Q: What does DFT (r2SCAN) give for In₅GaPAs₅ in P3m1?
A: The unit-cell edge length a is 4.244 angstrom, the unit cell dimension c is 20.85 angstrom, the density ρ is 5.356 g/cm³ and the average nearest-neighbor distance ⟨dNN⟩ is 2.581 angstrom.

Q: What does DFT (PBE) give for PbCd₂SSe₂ in P3̄m1 (+2.4% isotropic strain within the (0001) plane)?
A: The unit-cell edge length a is 4.204 angstrom, the unit cell dimension c is 9.873 angstrom, the density ρ is 6.836 g/cm³, the average nearest-neighbor distance ⟨dNN⟩ is 2.897 angstrom, the minimum distance from S to its nearest neighbors is 2.846 angstrom and the maximum first-shell bond length around sulfur is 2.846 angstrom.

Task: estimate the PBE+D3(BJ) result for W₂Ti₂S₃Se₅ in P3m1.
Answer: unit-cell edge length a 3.303 angstrom, unit cell dimension c 24.67 angstrom, density ρ 6.800 g/cm³ and average nearest-neighbor distance ⟨dNN⟩ 2.476 angstrom

Task: estimate the DFT (PBEsol) result for 3C-AlN (-1% isotropic strain within the (111) plane).
Answer: unit-cell edge length a 4.354 angstrom, density ρ 3.299 g/cm³, average nearest-neighbor distance ⟨dNN⟩ 1.883 angstrom, minimum distance from N to its nearest neighbors 1.883 angstrom, maximum first-shell bond length around nitrogen 1.892 angstrom and ε⊥ (normal to the (111) plane) 0.372 %
In the lab, unstrained AlN (2H, P63mc) shows a density of 3.26 g/cm³. In the lab, unstrained AlN (zincblende, F-43m) shows a = 4.36 Å.

Task: estimate the DFT (PBE) result for BaSrTi₂O₆ in Pm.
Answer: unit-cell edge length a 3.968 angstrom, lattice parameter b 5.669 angstrom, unit cell dimension c 5.702 angstrom, density ρ 5.394 g/cm³, average nearest-neighbor distance ⟨dNN⟩ 2.046 angstrom and interaxial angle β in the conventional cell 90.25 degrees

Q: What does DFT (PBE) give for Hf₆Mn₁₆GeSi₆ in R3m?
A: The unit-cell edge length a is 8.216 angstrom and the unit cell dimension c is 20.11 angstrom.

Q: What does DFT (PBE) give for In3PAsSb in Imm2?
A: The unit-cell edge length a is 4.425 angstrom, the lattice parameter b is 4.425 angstrom, the unit cell dimension c is 18.66 angstrom, the density ρ is 5.203 g/cm³, the average nearest-neighbor distance ⟨dNN⟩ is 2.675 angstrom and the minimum distance from As to its nearest neighbors is 2.682 angstrom.

Q: What does DFT (r2SCAN) give for chalcopyrite ZnSiAs2 in I-42d?
A: The unit-cell edge length a is 5.607 angstrom, the unit cell dimension c is 10.93 angstrom, the density ρ is 4.706 g/cm³ and the average nearest-neighbor distance ⟨dNN⟩ is 2.387 angstrom.
In the lab, ZnSiAs2 (I-42d) shows a = 5.608, c = 10.89 Å (chalcopyrite) and a density of 4.7 g/cm³ (chalcopyrite).

Q: What does DFT (PBE) give for AlB₃N₄ in P4̄3m (+1.5% [111] uniaxial strain)?
A: The unit-cell edge length a is 3.854 angstrom, the density ρ is 3.350 g/cm³, the average nearest-neighbor distance ⟨dNN⟩ is 1.645 angstrom, the minimum distance from Al to its nearest neighbors is 1.789 angstrom, the maximum first-shell bond length around aluminum is 1.799 angstrom and the mean ε_trans is -0.209 %.

Q: What does DFT (PBE) give for GaAlSb₂ in P3m1 (-3% isotropic strain within the (112̄0) plane)?
A: The unit-cell edge length a is 4.315 angstrom, the unit cell dimension c is 7.005 angstrom, the density ρ is 4.879 g/cm³, the average nearest-neighbor distance ⟨dNN⟩ is 2.645 angstrom, the minimum distance from Ga to its nearest neighbors is 2.645 angstrom and the maximum first-shell bond length around gallium is 2.676 angstrom.

Q: What does DFT (PBEsol) give for Ag₂I₃ in R3̄c?
A: The unit-cell edge length a is 7.298 angstrom, the unit cell dimension c is 19.76 angstrom, the density ρ is 6.522 g/cm³ and the average nearest-neighbor distance ⟨dNN⟩ is 2.911 angstrom.

Q: What does DFT (r2SCAN) give for TaWC₂ in Pmm2 (+2% isotropic strain within the (001) plane)?
A: The unit-cell edge length a is 2.914 angstrom, the lattice parameter b is 3.039 angstrom, the unit cell dimension c is 5.096 angstrom, the density ρ is 14.31 g/cm³, the average nearest-neighbor distance ⟨dNN⟩ is 2.237 angstrom and the minimum distance from C to its nearest neighbors is 2.208 angstrom.

Q: What does PBE+D3(BJ) give for Sn4Se3S5 in Cm (+1.5% biaxial strain in the (001) plane)?
A: The unit-cell edge length a is 13.11 angstrom, the lattice parameter b is 7.578 angstrom, the unit cell dimension c is 5.806 angstrom, the density ρ is 5.020 g/cm³, the average nearest-neighbor distance ⟨dNN⟩ is 2.638 angstrom and the minimum distance from Sn to its nearest neighbors is 2.609 angstrom.

Task: estimate the DFT (PBE) result for Cd₅HgSe₂Te₄ in P3m1.
Answer: unit-cell edge length a 4.586 angstrom, unit cell dimension c 22.53 angstrom, density ρ 5.790 g/cm³ and average nearest-neighbor distance ⟨dNN⟩ 2.778 angstrom

Task: estimate the DFT (PBEsol) result for In2GaAlN4 in P3m1.
Answer: unit-cell edge length a 3.332 angstrom, unit cell dimension c 21.89 angstrom, density ρ 6.034 g/cm³, average nearest-neighbor distance ⟨dNN⟩ 1.981 angstrom, minimum distance from Ga to its nearest neighbors 1.922 angstrom and maximum first-shell bond length around gallium 2.016 angstrom

Task: estimate the DFT (PBEsol) result for ScAlN2 in P-3m1.
Answer: unit-cell edge length a 3.018 angstrom, unit cell dimension c 14.79 angstrom, density ρ 4.267 g/cm³, average nearest-neighbor distance ⟨dNN⟩ 2.124 angstrom, minimum distance from Sc to its nearest neighbors 2.184 angstrom and maximum first-shell bond length around scandium 2.185 angstrom